DFT results

O diffusion toward the bulk at the Ru(0001) surface, initial state: most stable subsurface site down to 2.15 Å, final state: most stable site 2.15–4.3 Å deep, moving atom: the most weakly adsorbed of 6 O per cell (10.5 nm⁻²), others remain adsorbed
functional: BEEF-vdW on rescaled rev-vdW-DF2 geometries
remark: not checked against measurements
overall classical barrier height (ZPE excluded): 1.98 eV

α-cristobalite SiO2(101) with 4.9 single Si-OH groups per nm², reaction O-Co(C5H5)* + H2O2 → O-Co(OOH)* + CpH (co-reactant's ligand exchange; following O-H* + CoCp2 → O-Co(C5H5)* + CpH; the grafted Co is bonded to one O and one OH of the surface), lateral cell area of 1.63 nm²
functional: HSE06-D3(BJ)//r2SCAN+rVV10
remark: r2SCAN+rVV10 missed its lab check on barriers; a lower path may exist; a spin crossing wasn't calculated; the reference surface isn't in its lowest form; the reference surface relaxed to a lower form; the surface rearranged as it relaxed
activation energy from the adsorbed state: 0.63 eV
apparent barrier referenced to separated reactants: 0.13 eV
E_b,rev referenced to the adsorbed products: 0.48 eV
energetic span δE, max(E_j − E_i) with state j after state i, desorption included: 0.98 eV

gas-phase oxidative addition WCp2 + GeH4 → WH(GeH3)Cp2
functional: ωB97X-D3(BJ)
Ge···H separation in the product after cleavage of this bond: 2.61 Å
Mayer bond index for the cleaved Ge-H bond in the product: 0.00
W-Ge distance in the product (new bond): 2.58 Å
MBO of the newly formed W–Ge bond in the product: 0.94
W-H distance in the product (new bond): 1.70 Å
MBO of the newly formed W–H bond in the product: 0.86

transition state of the gas-phase ligand exchange Sb(N(CH3)2)3 + Si2H6 → SbH(N(CH3)2)2 + CH3N(CH3)SiH2SiH3, reaction path with 2S+1 = 1
functional: ωB97X-D3(BJ)
absolute frequency of the imaginary mode: 64 cm⁻¹
length of the additional Sb-Si bond between the two reactants: 3.11 Å
bond order (Mayer) of the additional Sb···Si bonding interaction between the reactants: 0.12
overall charge on the first reactant's atoms by Hirshfeld (stockholder) partitioning: 0.25 e

OH-covered amorphous HfO2 (6.7 nm⁻²) whose OH was then replaced by Br at 0.8 nm⁻², recoil ejection of Br from the surface, single trajectory, topmost Br bonded to 1 surface Hf atom and given 5.808 eV of kinetic energy along the outward normal, 1.19 nm² supercell, T = 0 K
functional: r2SCAN molecular dynamics
remark: a learned potential made the glass
restoring force on Br at 14.8 fs: 1.45 eV/Å
restoring force on Br at 28.3 fs: 1.49 eV/Å
restoring force on Br at 44.8 fs: 1.26 eV/Å
restoring force on Br at 61.3 fs: 1.07 eV/Å
restoring force on Br at 79.3 fs: 0.87 eV/Å

monoclinic ZrO2 (P21/c), F on O's site next to Ga on Zr's site, charge +1, spin 1/2, on the O site with 3 Zr at a mean 2.09 Å, about C1 symmetry, nucleus: Zr with 7 O at 2.03 to 2.30 Å, 2.3 Å from the atom with the most spin
functional: DD-PBE0 on HSE06 geometries
remark: a lower, rearranged state exists
e²qQ/h (⁹¹Zr): -29.6 MHz
N↑ − N↓ in the atom's Voronoi cell: -0.010 electrons

elementary step W(CH3)6* → W(CH3)5* + CH3* on the Si-terminated tetragonal WSi2(112) slab bearing 14.5 additional Si adatoms per nm², lateral cell area: 1.24 nm²
functional: rev-vdW-DF2
remark: this method missed its lab check on clean surfaces' barriers; the search may have missed a lower arrangement of the layer
apparent activation energy relative to the gas-phase reactant: 0.01 eV

reaction Ir(C2H4)2(Cp)* → Ir(cyclo[CCHCHCHCH])(C2H4)2* + H* on Ir(100)
functional: rev-vdW-DF2
TS C···H distance (bond cleavage): 1.47 Å
transition-state imaginary-mode wavenumber with immobile slab atoms, sign dropped: 827 cm⁻¹
net adsorbate charge at the transition state from Bader analysis: -0.06 e
change in forward activation energy on including zero-point energy: -0.17 eV

aqueous scission of the silicon–nitrogen bond in Si(OH)3-NHSi(CH3)3 (a molecular model for SiCN) by HF in the presence of H3O⁺, associative route in 1 M pre-associated etchant with 3 extra explicit solvent waters
functional: LC-ωPBE-D3(BJ)/SMD//B3LYP-D4
remark: this method missed its lab check
ΔG(separated reactants → reactant complex) at 25 °C: -8.7 kJ mol⁻¹
activation free energy from the separated reactants to the first transition state (Si–F bond formation) at 25 °C: 10.5 kJ mol⁻¹
free energy ΔG of the reaction intermediate referenced to infinitely separated reactants (adduct, 25 °C): -39.5 kJ mol⁻¹
Gibbs free energy of TS2 (Si–N bond cleavage) relative to the separated reactants at 25 °C: 0.8 kJ mol⁻¹
free energy of the product complex with respect to the isolated reactants at 25 °C: -86.5 kJ mol⁻¹

Si (elemental silicon), Bi at a substitutional site paired with interstitial Cl, net spin moment: 0 μB for charge +2, 1 μB for charge +1
functional: DFT-HSE06
remark: one charge is never the lowest (negative U); the pair isn't bound at some charges; from an extrapolated curve; such barriers missed their lab check, and real ones can be far lower
hole capture barrier E_b (classical, CCD, initial charge state q = +1): 0.11 eV

bare Pd(111) slab, S atom (bonded to H and C, and to 2 Pd of the surface) of intact adsorbed EtSH, adsorbed at an areal density of 0.95/nm²
functional: RPBE ΔSCF on r2SCAN+rVV10 geometries
remark: its lab check passed, but had no case like this
S 2p3/2 core-level binding energy (CLBE, Fermi-level reference, aligned to one measured peak): 163.65 eV

reactant complex of the gas-phase protolysis Ru(Me-amd)2(CO)2 + CH3CH(CH3)OH → Ru(CH3CH(CH3)O)(Me-amd)(CO)2 + HMe-amd, singlet; HMe-amd: N,N'-dimethylacetamidine, Me-amd: N,N'-dimethylacetamidinate
functional: ωB97X-D3(BJ)
d(Ru–N) for the bond broken by the reaction: 2.09 Å
Mayer bond index of the Ru-N bond that the reaction cleaves: 0.92
d(H–O) for the bond broken by the reaction: 0.97 Å
Mayer bond index of the H-O bond that the reaction cleaves: 0.91
Ru–O distance (bond formed in the reaction): 4.16 Å
MBO of the Ru–O bond that forms in the reaction: 0.00

HfZrO4 (hafnium zirconate) (P-1, triclinic), interstitial Cr, chemically ordered alloy
functional: DFT-HSE06
remark: a lower state may be missing; less sure for a partly filled d or f shell; the host's gap may be too narrow; this method missed its lab check
(4+/3+) CTL above the VBM: 0.67 eV
(4+/3+) CTL below the CBM: 4.78 eV
(3+/2+) CTL above the VBM: 2.15 eV
(3+/2+) CTL below the CBM: 3.30 eV
(2+/1+) CTL above the VBM: 3.74 eV
(2+/1+) CTL below the CBM: 1.71 eV

beryllium- and germanium-codoped wurtzite AlN, with 16.7% and 16.7% of cation sites occupied, respectively, zero external stress, single Al32Be8Ge8N48 SQS cell, concerted ferroelectric switching via layered hexagonal geometry
functional: DFT-r2SCAN
remark: the same calculation in r2SCAN+rVV10 missed its lab check; real films switch at far lower fields
E_c,int from the path's maximum slope, forward direction: 36.0 MV/cm
intrinsic coercive field for backward switching, from the steepest slope of the energy path: 35.4 MV/cm

missing oxygen atom with 2 added hydrogen atoms near the GaN(0001)/HfO2 interface, 0.8 Å into amorphous HfO2 from interface 1 (Ga face, (0001), of GaN)
functional: DFT-HSE06
remark: one site in one model; the passivant doesn't stay bonded at the defect
net spin magnetic moment in charge state +1: 1 μB
max. Hirshfeld spin per atom (Hf, q = +1): 0.41 μB

amorphous gallium-zinc oxide (2:1 Ga:Zn), O atom (bonded to 2 Ga and 1 Zn; 3.13 Å from the defect) at interstitial H (charge +1; as a hydroxyl; nearest metals Ga at 2.3 Å, Zn at 2.6 Å, Zn at 2.6 Å, Ga at 3.1 Å and Zn at 3.1 Å)
functional: DFT-r2SCAN
remark: not checked against measurements; a learned potential made the glass; without the cell's charged background, about 0.2 eV higher per unit of positive charge; with the core hole its sign may differ
O 1s binding energy shift in the initial-state approximation, relative to the O mean in the pristine film: -0.25 eV
initial-state ΔBE(O 1s) vs. the same atom without the defect: 0.09 eV